Computed values

tetragonal mercurous bromide (space group I4/mmm, No. 139) by r2SCAN+rVV10 => electric field gradient (EFG) V_zz at mercury nuclei -49.3 ×10²¹ V/m², EFG asymmetry parameter η at the Hg site 0.00, Hg quadrupolar coupling constant C_Q (absolute value) 461 MHz, highest Hg NQR frequency 231 MHz
rhombohedral bismuth antimonide (space group R3m, No. 160) by r2SCAN+rVV10 => formation energy 0.0 eV/atom
amorphous AlN, Ta on Al's site, mean over sites by HSE06 (remark: this method failed its lab check in oxides; a learned potential made the glass) => (0/1-) CTL below the CBM 0.33 eV
monoclinic BaPd₂SnBi (space group P2₁/m, No. 11) by r2SCAN+rVV10 => elastic stiffness constant C35 0.6 GPa
Cmcm Ta3N5(001) on R-3m GeSb2Te4(0001) by r2SCAN+rVV10 with HSE06 band edges (remark: this method missed its lab check) => CBO (Ta₃N₅ − GeSb₂Te₄) 1.65 eV
triclinic BiCuIrO₅ (space group P-1, No. 2) by r2SCAN+U => N(E_F) 0.27 per eV per atom, band-structure Sommerfeld coefficient γ_band 5.04 mJ/(mol K²)
hexagonal LiEu₄(CN₂)₃I₃ (space group P6₃/mmc, No. 194) by r2SCAN+U => mean-field transition temperature T_MF 10 K, Θ_CW 10 K, magnon bandwidth 1.2 meV
ScV5Ru6 (space group Cmmm) by r2SCAN => magnon stiffness constant D 970 meV Å², exchange stiffness A 6.7 pJ/m
orthorhombic URuSi (space group Pnma, No. 62) by r2SCAN => Si 3p orbital occupancy per atom 2.5, DOS-weighted average of E − E_F over occupied Si 3p states -3.45 eV
orthorhombic HfRhIrPt (space group Pmmm, No. 47) by r2SCAN => electric field gradient (EFG) V_zz at hafnium nuclei 3.61 ×10²¹ V/m², EFG asymmetry parameter η at the Hf site 0.56, Hf quadrupolar coupling constant C_Q (absolute value) 294 MHz, highest Hf NQR frequency 60.9 MHz, electric field gradient (EFG) V_zz at rhodium nuclei 2.23 ×10²¹ V/m²
tetragonal BaMn₂Sn₂ (space group I4/mmm, No. 139) by r2SCAN+SOC => magnetocrystalline anisotropy energy per unit volume 0.62 MJ/m³, magnetocrystalline anisotropy (MCA) 0.26 meV per magnetic atom
tetragonal MgAu₂Zn (space group P4/mmm, No. 123), 197Au nuclear gamma resonance (NGR) spectrum by r2SCAN => QS(Au) -0.33 mm/s, electric field gradient (EFG) V_zz at gold nuclei -3.08 ×10²¹ V/m², EFG asymmetry parameter η at the Au site 0.00
rhombohedral CdIn₄As₄Se (space group R3m, No. 160), free holes by HSE06+SOC => maximum PF/τ at 900 K 27 ×10¹⁰ W/(m K² s)
I4mm Pb₂ZrTiO₆(100) [perovskite (110)]/I-42d CuGaSe₂(110) interface by r2SCAN+rVV10 => W_sep 0.57 J m-2
tetragonal IrPdZn₅ (space group P4/mmm, No. 123), 193Ir nuclear gamma resonance (NGR) spectrum by r2SCAN => QS(Ir) 0.08 mm/s, electric field gradient (EFG) V_zz at iridium nuclei 0.53 ×10²¹ V/m², EFG asymmetry parameter η at the Ir site 0.00
orthorhombic barium fluoride (space group Pnma, No. 62), sulfur dopant on a fluorine site (S_F), Wyckoff 4c, x = 0.47, y = 0.25, z = 0.83, in the chemical potential limit that most favors the defect by r2SCAN with HSE06 band edges (remark: further charges may be stable) => formation energy at the VBM for charge state +2 -3.65 eV